Al₄Mo (I4/m), (001) slab, 10.5 Å thin film | HISS | mean density of states in a window of roughly ±0.2 eV centred on E_F: 0.230 states/eV per atom
Sc5SiS4 (I4/m) | HSE12s | mean density of states in a window of roughly ±0.2 eV centred on E_F: 0.359 states/eV per atom
Au₃Ca₂Sr (P4/mmm), (101) slab, 3.4 Å thin film | rev-vdW-DF2 | mean density of states in a window of roughly ±0.2 eV centred on E_F: 0.708 states/eV per atom
TaNbInC (P-6m2), (11-20) surface, 4.7 Å film | SG4 | mean density of states in a window of roughly ±0.2 eV centred on E_F: 0.509 states/eV per atom
MoCoP (Pnma), (100) surface, 11.5 Å film | LDA | mean density of states in a window of roughly ±0.2 eV centred on E_F: 0.865 states/eV per atom
Hf3Si (I4/mmm), (100) surface, 6.2 Å film | r²SCAN | mean density of states in a window of roughly ±0.2 eV centred on E_F: 1.122 states/eV per atom
SnPd₂Ca (P6₃/mmc) | r2SCAN+D3(BJ)-ATM | mean density of states in a window of roughly ±0.2 eV centred on E_F: 0.537 states/eV per atom
Au3Cu2Ge (P4/mmm), (110) surface, 8.8 Å film | HSE12+SOC (remark: doubtful) | mean density of states in a window of roughly ±0.2 eV centred on E_F: 0.237 states/eV per atom
Sc₄AsSe₄ (I4/m), (110) slab, 12.0 Å thin film | GGA-PBEsol | mean density of states in a window of roughly ±0.2 eV centred on E_F: 0.277 states/eV per atom
Zr₂O, film, in (010) orientation,, thickness ≈ 8 Å | MS1 | mean density of states in a window of roughly ±0.2 eV centred on E_F: 1.135 states/eV per atom
Pd₂ZrLa (P4/mmm), (110) slab, 9.5 Å thin film | r2SCAN+rVV10 (remark: doubtful) | mean density of states in a window of roughly ±0.2 eV centred on E_F: 0.848 states/eV per atom
MnZrGe (Pnma), (010) slab, 5.6 Å thin film | GGA-PBEsol | mean density of states in a window of roughly ±0.2 eV centred on E_F: 0.954 states/eV per atom | spin polarization near the Fermi level: -3.29 % | maximum local spin moment: 3.138 Bohr magnetons
MnVZr₂Ge₂ (P-4m2), (001) slab, 14.1 Å thin film | r²SCAN (remark: doubtful) | mean density of states in a window of roughly ±0.2 eV centred on E_F: 0.605 states/eV per atom | spin polarization near the Fermi level: 21.43 % | maximum local spin moment: 2.980 Bohr magnetons
Al₃Cu₂NiY₃ (P-62m), (10-10) slab, 18.0 Å thin film | LDA | mean density of states in a window of roughly ±0.2 eV centred on E_F: 0.838 states/eV per atom
Cu₂UP₂ (P-3m1), (11-20) slab, 5.8 Å thin film | r²SCAN (remark: doubtful: the cell isn't fully relaxed) | mean density of states in a window of roughly ±0.2 eV centred on E_F: 0.464 states/eV per atom | spin polarization near the Fermi level: 64.00 % | maximum local spin moment: 2.293 Bohr magnetons
MnFe2Ni3 (Amm2), (110) surface, 4.9 Å film | r²SCAN | mean density of states in a window of roughly ±0.2 eV centred on E_F: 0.671 states/eV per atom | spin polarization near the Fermi level: -54.73 % | maximum local spin moment: 4.038 Bohr magnetons